We ran PBEsol+U on ZnCd2F2Br4 [I4/mmm, No. 139] (remark: doubtful: it includes the strain energy of another functional's geometry) and found that its mixing enthalpy with respect to I4/mmm Cd3F2Br4 and I4/mmm Zn3F2Br4 is 14.97 meV/atom.